* Sn2SeTe (space group P4/mmm), lattice parameters set to Ge2SeTe values: DFT-r2SCAN average nearest-neighbor distance 2.903 Å, average distance from the Sn site to its 6 nearest neighbors 2.903 Å
* W2Al5N7 (space group P-6m2), lattice parameters set to W2Mo5N7 values: DFT-r2SCAN average nearest-neighbor distance 2.129 Å, average distance from the Al site to its 6 nearest neighbors 2.220 Å
* tetragonal zirconia, under uniaxial strain of +1.5% in the [110] direction, other dimensions fixed: DFT-PBEsol average nearest-neighbor distance 2.080 Å, shortest Zr–neighbor distance in the first coordination shell 2.080 Å, longest Zr–neighbour distance in the first coordination sphere 2.080 Å
* NbReS4, freestanding sheet, isotropic in-plane strain of +2.4%: DFT-PBE average nearest-neighbor distance 2.426 Å, vertical height h between the lowest and highest atoms 3.143 Å, shortest Nb–neighbor distance in the first coordination shell 2.472 Å, longest Nb–neighbour distance in the first coordination sphere 2.483 Å
* TaW2Mo3N6 (space group P3m1), under biaxial strain of +1.5% in the (11-20) plane, other dimensions fixed: DFT-PBEsol average nearest-neighbor distance 1.999 Å, shortest Mo–neighbor distance in the first coordination shell 1.979 Å, longest Mo–neighbour distance in the first coordination sphere 2.071 Å
* Hf4SSe5Te2 (space group Pm), lattice parameters set to Mo4SSe5Te2 values: PBE+D3(BJ) average nearest-neighbor distance 2.612 Å, average distance from the Hf site to its 6 nearest neighbors 2.662 Å
* zinc-blende indium nitride, under biaxial strain of -4.5% in the (001) plane, other dimensions fixed: DFT-PBE average nearest-neighbor distance 2.122 Å, shortest N–neighbor distance in the first coordination shell 2.122 Å, longest N–neighbour distance in the first coordination sphere 2.122 Å
* GaSbSeTe2, freestanding sheet: DFT-PBE average nearest-neighbor distance 2.613 Å, vertical height h between the lowest and highest atoms 8.719 Å, a 4.228 Å, b 6.759 Å, average distance from the Ga site to its 6 nearest neighbors 3.007 Å
* In5N2As3 (space group C2), under biaxial strain of -1.5% in the (001) plane, other dimensions fixed: DFT-PBEsol average nearest-neighbor distance 2.296 Å, shortest As–neighbor distance in the first coordination shell 2.584 Å, longest As–neighbour distance in the first coordination sphere 2.620 Å
* Ga3P2As (space group P-3m1), lattice parameters set to In3P2As values: DFT-r2SCAN average nearest-neighbor distance 2.695 Å, average distance from the Ga site to its 6 nearest neighbors 2.788 Å
* Mg2ZnO3 (space group C2/m), under biaxial strain of +1.5% in the (001) plane, other dimensions fixed: DFT-PBE average nearest-neighbor distance 2.148 Å, shortest O–neighbor distance in the first coordination shell 2.131 Å, longest O–neighbour distance in the first coordination sphere 2.184 Å
* TiTa2Nb2N5 (space group C2/m), under biaxial strain of +3% in the (010) plane, other dimensions fixed: DFT-PBEsol average nearest-neighbor distance 2.160 Å, shortest Ti–neighbor distance in the first coordination shell 2.158 Å, longest Ti–neighbour distance in the first coordination sphere 2.297 Å
* CaPbSn2O6 (space group P4mm), lattice parameters set to CaPbTi2O6 values: DFT-PBEsol average nearest-neighbor distance 2.057 Å, average distance from the Sn site to its 5 nearest neighbors 1.948 Å
* GeBiSbS4, freestanding sheet, +4% in-plane uniaxial strain perpendicular to the shortest lattice vector, other dimensions fixed: rev-vdW-DF2 average nearest-neighbor distance 2.677 Å, vertical height h between the lowest and highest atoms 9.901 Å, shortest S–neighbor distance in the first coordination shell 2.515 Å, longest S–neighbour distance in the first coordination sphere 3.170 Å
* LuYZrTa (space group Pmm2), under biaxial strain of -2.25% in the (001) plane, other dimensions fixed: DFT-r2SCAN average nearest-neighbor distance 3.045 Å, shortest Y–neighbor distance in the first coordination shell 3.138 Å, longest Y–neighbour distance in the first coordination sphere 3.427 Å
* BiSb3Se2Te4, sheet, +1% uniaxial strain along a shortest lattice vector, other dimensions held: DFT-PBEsol average nearest-neighbor distance 2.973 Å, vertical height h between the lowest and highest atoms 7.054 Å, shortest Te–neighbor distance in the first coordination shell 2.938 Å, longest Te–neighbour distance in the first coordination sphere 3.042 Å
* Sr2TiSnO6 (space group I4/m), on the lattice of Sr2HfSnO6: DFT-PBE average nearest-neighbor distance 2.162 Å, average distance from the Ti site to its 6 nearest neighbors 2.015 Å
* RuIrCu6Al8 (space group Cmmm), under uniaxial strain of +1% in the [100] direction, other dimensions fixed: DFT-PBE average nearest-neighbor distance 2.589 Å, shortest Cu–neighbor distance in the first coordination shell 2.582 Å, longest Cu–neighbour distance in the first coordination sphere 3.112 Å
* Pt3NiGe2Si2 (space group Pm), under uniaxial strain of +3.6% in the [010] direction, other dimensions fixed: DFT-PBE average nearest-neighbor distance 2.436 Å, shortest Ni–neighbor distance in the first coordination shell 2.446 Å, longest Ni–neighbour distance in the first coordination sphere 3.027 Å
* Ca3La3Sn2 (space group Pmmm), under biaxial strain of -4.5% in the (001) plane, other dimensions fixed: DFT-PBEsol average nearest-neighbor distance 3.334 Å, shortest La–neighbor distance in the first coordination shell 3.333 Å, longest La–neighbour distance in the first coordination sphere 3.516 Å
* NiAl2 (space group I4/mmm), +4.5% shear strain between [001] and [100]: DFT-PBEsol average nearest-neighbor distance 2.508 Å, shortest Al–neighbor distance in the first coordination shell 2.508 Å, longest Al–neighbour distance in the first coordination sphere 2.728 Å
* Ni4HCl (space group P-1), lattice parameters set to V4HCl values: DFT-PBE average nearest-neighbor distance 2.063 Å, mean first-shell distance at the Ni site 2.487 Å
* Sr2ScTaO6 (space group P4/mmm), lattice parameters set to Sr2AlTaO6 values: DFT-PBEsol average nearest-neighbor distance 2.074 Å, average distance from the Sc site to its 6 nearest neighbors 1.979 Å
* indium bismuthide (space group Pmmn), under biaxial strain of -3% in the (001) plane, other dimensions fixed: DFT-PBEsol average nearest-neighbor distance 3.008 Å, shortest In–neighbor distance in the first coordination shell 3.008 Å, longest In–neighbour distance in the first coordination sphere 3.370 Å